Computed values

Mn4Ta5P4 (space group No. 87) was studied in DFT-r2SCAN, where its Fermi-level DOS including spin-orbit effects equals 0.50 per eV per atom and its cohesive energy including spin-orbit coupling equals 5.64 eV per atom. Pt4IrNi3 (space group No. 139) was studied in DFT-r2SCAN, where its Fermi-level DOS including spin-orbit effects equals 1.08 per eV per atom and its cohesive energy including spin-orbit coupling equals 5.14 eV per atom.